Computed values

When a surface Ta atom (bonded to 3 N, and to Cl and Mo of the adsorbate; level with the adsorbate-free surface's top heavy atom) beside reacted MoCl5 (split into Cl2Mo (on Ta) and 3 × Cl (on Ta)) on bare θ-TaN(0001), ending in Ta (coverage 1.12 per nm²) is calculated with r2SCAN+rVV10 (remark: the surface is metastable, as it has a lower form; other products may be lower), the shortest Ta–N bond is 2.22 Å, the largest bonded Ta–N distance is 2.25 Å, the Ta–Cl bond length to the adsorbate is 2.58 Å and the Ta–Mo bond length to the adsorbate is 2.62 Å.